1. tetragonal CaPd2Ge2 (No. 139): GGA-PBE average volume per atom 19.3 A^3/atom